Compound	Symmetry	Case	Method	Remark	Result
Ga₆Sr(101) surface	P4/nbm	7.2 Å thick layer	PBEsol	-	mean NN distance 2.719 Å; height difference between the highest and lowest nuclei in the film 6.844 Å; minimum distance between any two atoms 2.588 Å
Ga₅PAs₃Sb(112̄0) surface	R3m	4.0 Å thick layer	HISS	-	E_vac − E_VBM 5.88 eV
Ir₄ScY₃	P4/mmm	-	HSE06	doubtful	average DOS within approximately ±0.2 eV of the Fermi level 0.240 states/eV per atom
SrB₂PtO₆	R3̄	germanium-for-boron substitution (GeB), x_Ge = 25%	r²SCAN+D3(BJ)	-	calculated largest eigenvalue gap in the neighborhood of the Fermi level 1.398 eV; calculated HOMO-LUMO gap 0.809 eV
In₃MnBa	Pm3̄m	-	r²SCAN	-	net magnetic moment μ 0.38 μ_B/atom
BiAlO3	-	(001) film, about 10 Å thick (on the ordered crystal's own axes), with Y for the outermost Bi	PBEsol	-	mean NN distance 1.847 Å; vertical height h between the lowest and highest atoms 7.708 Å; separation between a replacement atom and the closest atom in the rest of the thin film 2.105 Å
Ag₅Pt₇(100) surface	P2/m	11.9 Å thick layer	PBEsol	-	E_surf 1.90 J m-2
Ti2Te	I4/mmm	-	r²SCAN	-	average DOS within approximately ±0.4 eV of the Fermi level 0.806 states/eV per atom
thortveitite-type In₂Ge₂O₇	C2/m	zirconium-for-indium substitution (ZrIn), site fraction 1/6	PBEsol	-	substitution energy -4.35 eV
MnPSe₄	C2/m	2D slab, 2-layer	GAM	-	WF 5.01 eV
Au₅Ni₃	Cmmm	palladium-for-nickel substitution (PdNi) (next to 8 Au and 4 Ni), site fraction 1/12	r²SCAN	-	cell length a 7.524 Å; unit cell dimension b 8.088 Å; unit-cell parameter c 3.994 Å; doped-site bond distance d_avg, averaged over the 12 nearest neighbours 2.787 Å; ΔV_atom/V_atom 1.283 %
CuSr₂O₂Br(112̄0) surface	R3̄m	6.0 Å thick layer	PBEsol	-	E_vac − E_VBM 3.10 eV
CoW₂	I4/mcm	-	HSE06	-	calculated energy band gap 0.00 eV
CdKCl₃	Imma	sulfur-for-chlorine substitution (SCl) (4-fold site), site fraction 1/18	r²SCAN+D3(BJ)-ATM	-	total magnetic moment per cell 1 Bohr magnetons; highest spin moment of any atom 0.690 Bohr magnetons
La2BiO2	I4/mmm	-	vdW-DF3-opt1	-	average DOS within approximately ±0.4 eV of the Fermi level 0.173 states/eV per atom
AlRh₂Mo(110) surface	P4/mmm	7.9 Å thick layer	v2-sregTM	-	average DOS within approximately ±0.2 eV of the Fermi level 0.837 states/eV per atom